First-principles data

compound	space group	case	theory	mean distance to the closest neighbouring atom [angstrom]	slab thickness d between the centres of the outermost atoms [angstrom]	minimum nearest-neighbour distance [angstrom]
intermetallic Au5Cu	Cmmm	(010) face, 12.2 Å film	DFT-r2SCAN	2.783	9.931	2.757
zirconium titanium nitride (Zr2Ti2N3)	C2/m	(001) face, 10.2 Å film	DFT-r2SCAN	2.083	8.476	1.947
lanthanum copper gallium germanide (LaCu2GaGe)	P4/nmm	(100) face, 8.4 Å film	DFT-r2SCAN	2.576	6.459	2.390
niobium nickel silicide (NbNiSi2)	P4/nmm	(100) face, 3.5 Å film	DFT-PBEsol	2.340	2.362	2.198